Simulation summary

Cu2MoO5 in C2/m by HSE06 => magnetic moment 0.00 μB/atom
Zr2PCl2 in P-3m1 by r2SCAN+D4 => magnetic moment 0.00 μB/atom
GdMnO4 in I41/amd by r²SCAN => magnetic moment 0.00 μB/atom
Mo16Ni31Rh in Fmm2 by r²SCAN => magnetic moment 0.00 μB/atom
Sc5Hf5Ge6 in Amm2 by r2SCAN+rVV10 => magnetic moment 0.00 μB/atom
RhPdB in Pmmn by r2SCAN+rVV10 => magnetic moment 0.00 μB/atom
CaYZn10 in Pmmm by r²SCAN => magnetic moment 0.00 μB/atom
KCo2Si2 in I4/mmm by r²SCAN => magnetic moment 0.00 μB/atom
Ca2SnO4 in Pbca by r²SCAN => magnetic moment 0.00 μB/atom
Y2CuGe3 in Fmmm by r²SCAN => magnetic moment 0.00 μB/atom
Zr3Ta2Ga3 in P63/mcm by r2SCAN+rVV10 => magnetic moment 0.00 μB/atom
ThFeCo4 in P-6m2 by r²SCAN => magnetic moment 1.39 μB/atom
antifluorite magnesium silicide by HSE06 => magnetic moment 0.00 μB/atom
Ba2PbO3 in P-1 by r²SCAN => magnetic moment 0.00 μB/atom
orthorhombic LuFeO3 in Pnma by r2SCAN+U => magnetic moment 0.00 μB/atom [experimental value: saturation moment per atom = 0.0108 μB (orthoferrite, in a saturating field, weak ferromagnetic moment of canted antiferromagnet)]
CaSn3S4 in Pm by r2SCAN+rVV10 => magnetic moment 0.00 μB/atom